Fe in place of Li at the 180° domain wall on (11-20) in R3c LiNbO3, the Y wall, charge +2, defect at (0.25, 0.25, 0.25) of the non-polar parent's rhombohedral cell, one defect per 82 Å² of wall by r2SCAN+rVV10 => distance from Fe to its nearest bonded neighbour at the lowest-energy domain-wall site 1.94 Å, QTAIM (Bader) net charge of Fe at its lowest-energy position at the domain wall 1.87 e, magnetic moment of Fe (at its best place at the wall) 4.07 μB, shortest Fe bond length in the preferred domain 1.96 Å, Bader charge on Fe in the energetically favoured domain 1.87 e, magnetic moment of Fe (in its preferred domain) 4.07 μB